cubic MnZrF$_{6}$ | HSE06 | theoretical bandgap: 5.74 eV
HfAuIn (space group F$\bar{4}$3m), +2% biaxial strain in the (001) plane, other dimensions held | PBE0 | theoretical bandgap: 1.14 eV
SnGeSi2O8 (space group Cmm2) | HSE06 | theoretical bandgap: 4.65 eV
CaZnBr2 (space group R-3m), on the lattice of CaHgBr2 | PBEsol | theoretical bandgap: 2.27 eV
palmierite-type Ba$_{3}$Nb$_{2}$O$_{8}$, -0.8% biaxial strain in the (0001) plane | HISS | theoretical bandgap: 6.93 eV
K$_{3}$InBr$_{4}$ (space group I4/mmm) | HSE06 | theoretical bandgap: 3.09 eV
Au$_{3}$Ag (space group Cmmm) | HSE03 | theoretical bandgap: 0.00 eV
half-Heusler TiCoSb, -0.75% biaxial strain in the (001) plane | AM05 | theoretical bandgap: 1.13 eV
MgCd$_{3}$Zr$_{4}$Zn$_{4}$ (space group I4mm) | AM05 | theoretical bandgap: 0.00 eV
SrCaGe2Se4 (space group P2/m), -1.2% biaxial strain in the (001) plane | optB88-vdW | theoretical bandgap: 1.43 eV
K2ThSnS4 (space group P2/m), on the lattice of Tl2ThSnS4 | HSE06 | theoretical bandgap: 1.93 eV
Ge$_{6}$SiO$_{8}$ (space group F$\bar{4}$3m) | optB86b-vdW+U | theoretical bandgap: 2.38 eV